First-principles data

crystal & space group & system & theory & remark & result \\
\hline
BiSbSTe$_2$ & Cm & - & PET-OMAD-S (machine-learned potential) & - & V/N 29.7 Å3/atom \\
FeNiB$_2$ & - & film with its surfaces parallel to the (010) planes, about 9 Å thick (on the ordered crystal's own axes) & GGA-PBEsol & - & a-axis length 3.921 angstrom; unit cell dimension b 5.193 angstrom; average nearest-neighbor distance 1.919 angstrom; vertical height h between the lowest and highest atoms 7.450 angstrom \\
Sn3PbSe4 & Pm-3m & In substituting for Sn, 1 in 12 & GGA-PBEsol & doubtful & net μ$_{spin}$ per cell 0.213 μB; maximum atom-resolved spin moment 0.035 μB \\
PtPdSi2 & P21/m & (010) surface, 7.2 Å film & GGA-PBE & - & surface energy γ 1.39 J m⁻² \\